Computed values

1. NaCl(100)/PbClF(001) junction, coincidence cell 2: r2SCAN+rVV10 with HSE06 band edges valence offset (film less substrate) 0.591 eV, conduction offset (film less substrate) 2.99 eV
2. MoSi$_2$(110)/MoSe$_2$(0001) junction: r2SCAN+rVV10 shortest distance across 2.68 Å, interface dipole -0.267 eV
3. Fm-3m Ag(111) on P21/c LaTaO4(100), fit 3: r2SCAN+rVV10 with HSE06 band edges (remark: this method failed a lab check: a barrier's change between two metals on one substrate) electron barrier 1.50 eV, hole barrier 3.50 eV
4. F-43m BeS(110) on Im-3 IrAs3(110): r2SCAN+rVV10 work of separation 0.670 J/m², shortest distance across 2.22 Å, interface dipole 0.00285 eV
5. CuGaO$_2$(01$\bar{1}$2)/InAs(110) junction: r2SCAN+rVV10 work of separation 0.825 J/m², shortest distance across 2.35 Å, interface dipole 0.0584 eV
6. Nb$_2$B$_3$(010)/ZnF$_2$(110) junction: r2SCAN+rVV10 shortest distance across 2.15 Å, interface dipole -1.00 eV
7. BaNiF$_6$(11$\bar{2}$0)/SrSi$_6$N$_8$(100) junction: r2SCAN+rVV10 work of separation 2.38 J/m², shortest distance across 1.61 Å, interface dipole 1.08 eV
8. rhombohedral BaGeF6(11-20)/rhombohedral BaSnF6(11-20) stack: r2SCAN+rVV10 work of separation 0.820 J/m², shortest distance across 2.69 Å, interface dipole 0.0740 eV
9. P-6m2 NbN(10-10) on P-6m2 InSe(0001): r2SCAN+rVV10 shortest distance across 3.24 Å, interface dipole 0.0468 eV
10. Cu$_2$SiSe$_3$(010)/TiNb$_3$O$_6$(10$\bar{1}$1) junction: r2SCAN+rVV10 work of separation 1.15 J/m², shortest distance across 1.67 Å, interface dipole 1.06 eV
11. Rb$_2$LaNb$_2$O$_7$Cl in P4/mmm, (001) surface: r2SCAN meta-GGA (remark: may be polar) surface energy 1.20 J/m²
12. TlErS$_2$(0001)/SrTiO$_3$(100) junction: r2SCAN+rVV10 with HSE06 band edges (remark: 4f levels left out) valence offset (film less substrate) 3.35 eV, conduction offset (film less substrate) 1.83 eV
13. CaGe2 on InP(110): r2SCAN meta-GGA interface energy 0.0157 J/m²
14. Au(111)/CsBr(110) junction: r2SCAN+rVV10 (remark: this method failed a lab check: work of separation) work of separation 0.454 J/m²
15. YAg(100)/cubic PbTiO$_3$(100) junction: r2SCAN+rVV10 shortest distance across 2.26 Å, interface dipole -0.133 eV
16. NbB$_2$(10$\bar{1}$1)/InSb(110) junction: r2SCAN+rVV10 (remark: this method failed a lab check: work of separation) work of separation 1.05 J/m²
17. AlB$_2$(0001)/BeF$_2$(10$\bar{1}$0) junction: r2SCAN+rVV10 (remark: this method failed a lab check: work of separation) work of separation 0.414 J/m²
18. bilayer with Ca(OH)$_2$ on top of WS$_2$: r2SCAN+rVV10 binding energy 13.9 meV/Å², spacing 2.34 Å, interface dipole -0.152 eV
19. ScN(100)/monoclinic HfZrO$_4$(001) [ferroelectric hafnia (100)] junction: r2SCAN+rVV10 work of separation 1.86 J/m², shortest distance across 2.02 Å, interface dipole -1.65 eV
20. Ta(110)/Cu$_6$Sn$_5$(001) junction: r2SCAN+rVV10 work of separation 3.37 J/m², shortest distance across 2.57 Å, contact potential 0.328 eV
21. Zn$_2$SnO$_4$(001) [spinel (100)]/CdSnAs$_2$(100) junction: r2SCAN+rVV10 shortest distance across 1.86 Å
22. I41/amd LuPO4(110) on P21/c ZrO2(110): r2SCAN+rVV10 with HSE06 band edges valence offset (film less substrate) -1.49 eV, conduction offset (film less substrate) 1.60 eV
23. 1L-α-In$_2$Se$_3$ (octahedral In down) on a W(110) electrode: r2SCAN+rVV10 (remark: the sheet didn't stay whole) unrelaxed work of separation 5.13 J/m², spacing 1.97 Å, work function of the contact 4.99 eV, change of vacuum level on adding the sheet -0.732 eV
24. AlAsO4 in P6222: r2SCAN meta-GGA magnetic moment 0.00 μB per atom